First-principles data

CsRuPt3P2 in P4/nmm | r2SCAN | middle plasma frequency divided by the lowest 12.7
rhombohedral CsCu4P2 in R-3m | r2SCAN | middle plasma frequency divided by the lowest 15.4
tetragonal NaLaNi3As3O in P4/nmm | r2SCAN | middle plasma frequency divided by the lowest 15.5
hexagonal Na5SnTe in P6_3/mmc | r2SCAN | middle plasma frequency divided by the lowest 9.8
rhombohedral Y4BCF in R-3m | r2SCAN | middle plasma frequency divided by the lowest 7.1
rhombohedral Sr2Ga2Se in R-3m | r²SCAN+rVV10 | middle plasma frequency divided by the lowest 7.0
Cs2Nb3Sn5Br in P-6m2 | r2SCAN | middle plasma frequency divided by the lowest 13.2
tetragonal KYNi3As3O in P4/nmm | PBEsol | middle plasma frequency divided by the lowest 13.1